First-principles data

1. RbIrSe2 (R-3m), on the lattice of KIrSe2: r2SCAN avg. NN distance r_NN 2.706 Å, mean Rb-site bond distance (CN = 6) 3.249 Å
2. LuInOSe2 (P4/nmm), on the lattice of LaInOSe2: PBEsol avg. NN distance r_NN 2.471 Å, mean Lu-site bond distance (CN = 4) 2.268 Å
3. tetragonal AuGaSe2 (P-4m2), in the AgGaSe2 lattice: r2SCAN avg. NN distance r_NN 2.497 Å, mean Au-site bond distance (CN = 4) 2.619 Å
4. Al3N2As (I-4m2), on the lattice of Al3N2P: r2SCAN avg. NN distance r_NN 1.995 Å, mean As-site bond distance (CN = 4) 2.312 Å
5. tetragonal AgInTe2 (I-42m), (110) in-plane biaxial strain of +1%, no out-of-plane cell relaxation: r2SCAN avg. NN distance r_NN 2.688 Å, shortest In–neighbor distance in the first coordination shell 2.860 Å, maximum first-shell bond length around indium 2.868 Å
6. tetragonal ordered Cd0.25Hg0.75Te (P-4m2), in the MgHg3Te4 lattice: r2SCAN avg. NN distance r_NN 2.832 Å, mean Cd-site bond distance (CN = 4) 2.829 Å
7. monoclinic ordered SnSe0.6Te0.4 (C2/m), in the Pb5Se3Te2 lattice: r2SCAN avg. NN distance r_NN 3.001 Å, mean Sn-site bond distance (CN = 6) 3.163 Å
8. zinc-blende GaSb (F-43m), applied [110]–[001] shear of +2.25%: r2SCAN avg. NN distance r_NN 2.644 Å, shortest Sb–neighbor distance in the first coordination shell 2.644 Å, maximum first-shell bond length around antimony 2.669 Å
9. tetragonal AlPdRh2 (P4/mmm), in the Rh2CuAl lattice: r2SCAN avg. NN distance r_NN 2.560 Å, mean Pd-site bond distance (CN = 8) 2.560 Å
10. tetragonal AgGa4InS4Se4 (P-42m), applied [110]–[001] shear of +2.25%: HSE06 avg. NN distance r_NN 2.399 Å, shortest In–neighbor distance in the first coordination shell 2.473 Å, maximum first-shell bond length around indium 2.481 Å
11. hexagonal PdSiV (P63mc), in the VCoSi lattice: r2SCAN avg. NN distance r_NN 2.344 Å, mean Pd-site bond distance (CN = 7) 2.410 Å
12. monoclinic RhV (P2/m), (001) in-plane biaxial strain of +2%, no out-of-plane cell relaxation: r2SCAN avg. NN distance r_NN 2.548 Å, shortest V–neighbor distance in the first coordination shell 2.501 Å, maximum first-shell bond length around vanadium 2.809 Å